First-principles data

At the r2SCAN meta-GGA level, the La2 Sc1(10-10) surface (R32) (3.6 Å thick film) shows an avg. NN distance rNN of 3.327 Å, a separation of the film's two opposite outermost atomic planes of 2.206 Å and a minimum interatomic distance of 3.266 Å.

According to HSE06 hybrid DFT, As1 Cu1 In4 Li1 P1 S4 (Pmn21) (remark: doubtful: it includes the strain energy of another functional's geometry) has an alloy formation enthalpy from the Pmn21 parent compounds LiCuIn4As2S4 and LiCuIn4P2S4 of 1.224 meV/atom.

According to r2SCAN meta-GGA, Au3 Cu1 Pd1 (Cm) has a mean interatomic distance between copper and its 12 nearest neighbouring atoms of 2.815 Å and a mean interatomic distance between gold and its 12 nearest neighbouring atoms of 2.828 Å.

At the r2SCAN meta-GGA level, Bi4 O3 S3 (Cc) shows a me* of 1.08 m_0.

According to r2SCAN meta-GGA, Zr substituting for Hf in Hf3AuCu2Zn3 (P31m) (1 in 9) has a unit cell dimension a of 6.954 Å, a c-axis lattice parameter of 3.529 Å, a doped-site bond distance d_avg, averaged over the 11 nearest neighbours of 2.896 Å and a relative change in volume per atom of 0.299 %.

According to DFT-LDA, the Ga2 In1 Ni2(10-10) surface (P-3m1) (11.0 Å thick film) has a DOS within ~0.2 eV of EF of 0.468 states/eV per atom.

At the rVV10 level, Br_Te in Ca2 Cl2 Te1 (P-3m1) (site fraction 1/6) (remark: doubtful: the moment doesn't fit the electron count, so bands are partly filled on this k-mesh) shows a calculated largest gap near EF of 2.502 eV and a calculated electronic gap between occupied and empty levels of 0.000 eV.

According to r²SCAN+D3(BJ), As_P (site 2 of 3) in P2 Sr1 (P21/c) (site fraction 1/24) has a substitutional energy of 0.13 eV.

At the DFT (PBEsol) level, V_Te^{0} (next to 3 La, 2 Sc and 1 Y) in La3 Sc1 Te6 Y2 (C2/m) (36-site supercell) shows a DOS within ~0.4 eV of EF of 0.689 states/eV per atom.

According to r2SCAN meta-GGA, Ru_Ti (next to 4 C and 2 N) in C2 Hf1 N2 Ti3 (P4/mmm) (site fraction 1/12) has a DOS within ~0.4 eV of EF of 0.323 states/eV per atom.

According to r2SCAN meta-GGA, the AuCu3-type YbIn3(111) surface (10.5 Å thick film) (remark: doubtful) has a DOS within ~0.2 eV of EF of 1.300 states/eV per atom.

At the r2SCAN meta-GGA level, the Al6 Cu3 Mn1(11-20) surface (P3m1) (6.1 Å thick film) shows a surface energy of 1.30 J m-2.